First-principles data

MACE-MPA-0 (machine-learned potential) gives TaCu (P-6m2) a C44 of 23.06 GPa.
PBE predicts that CuAu-ordered Ga2AsSb (P-4m2, no. 115) (at the lattice parameters of Ga2PSb) has a mean NN distance of 2.510 Å and an average distance from the As site to its 4 nearest neighbors of 2.480 Å.
PBEsol gives HfZr2TiO8 (hafnium zirconium titanium oxide) (Pm, no. 6) (under biaxial strain of +3% in the (001) plane, other dimensions fixed) a hole effective mass (harmonic mean over directions) of 2.857 mₑ, an energy difference ΔE with respect to the unstrained lattice of 27.33 meV atom⁻¹ and an average in-plane normal stress (+ tensile, − compressive) of 7.173 GPa.
PET-OMat-S (machine-learned potential) predicts that TiSi4C5 (P3m1) (remark: without LO-TO splitting) has an ω_max(Γ) of 871 1/cm.
PET-OMat-S (machine-learned potential) gives SnPbSi6 (tin lead silicide) (R3m, no. 160) (at the lattice parameters of SnGeSi6) (remark: without LO-TO splitting) an ω_max(Γ) of 484 1/cm.
PET-OMat-S (machine-learned potential) gives AuCl (gold chloride) (P6_3mc, no. 186) (remark: doubtful: it relaxed to a cell whose proportions differ from the given one's by over 8%) a mean atomic volume of 24.8 A^3/atom.
WC gives rutile TiO2 (+1.5% (001) biaxial strain) a calculated min. direct gap of 1.824 eV. Measurements on unstrained TiO2 (rutile, P42/mnm) find a smallest direct gap of 3.2 eV.
LDA predicts that SnTi3O8 (P3m1) has an average electron effective mass of 1.29 mₑ.
MACE-MPA-0 (machine-learned potential) gives Zr2Ta3C5 (zirconium tantalum carbide) (C2/m, no. 12) a Hill-averaged shear modulus G_H of 216.6 GPa and a polycrystalline Young's modulus (Hill) of 534.8 GPa.
r2SCAN gives Ga2GeSiO7 (Cm) an average electron effective mass of 0.35 mₑ.
PET-MAD-S 1.6 (machine-learned potential) gives NbW2GeSi5 (I4mm, no. 107) a C44 of 178.6 GPa, a Poisson's ratio from the Hill-averaged bulk and shear moduli of 0.165, a longitudinal wave speed c_L in a polycrystal of 6.641 km s⁻¹, a polycrystalline shear wave velocity of 4.206 km s⁻¹ and a Debye temperature (elastic) of 572.2 K.
PBEsol predicts that Pb10S9Se (C2/m, no. 12) (under uniaxial strain of +4.5% in the [001] direction) has a mean atomic volume of 26.4 A^3/atom.